Calculated properties

Cu with native oxide, represented by Cu₂O(100) bearing 5.6 bridging OH/nm², compared to SiOCH-like methylated a-SiO₂ bearing 2.8 Si-CH₃/nm² and 1.4 OH/nm², initial uptake of bis(ethylcyclopentadienyl)ruthenium after the inhibitor acetic acid (100 Pa; a layer with a one-molecule gap in each cell wherever it stays, which leaves SiOCH with none), precursor at 10 Pa; transition-state theory on r2SCAN+rVV10 (no better than guessing on published processes) (remark: this method missed its lab check on sticking probabilities; first steps on ideal surfaces, not a film's selectivity; one patch of a glass that a learned potential made; the slab may have a lower form; this approach missed its lab check on selectivity; uptake on SiOCH may be too high; uptake on oxidised Cu may be too low); decades of uptake selectivity, oxidised Cu over SiOCH, at 250 °C 5.3; decades of uptake selectivity, oxidised Cu over SiOCH, at 350 °C 3.8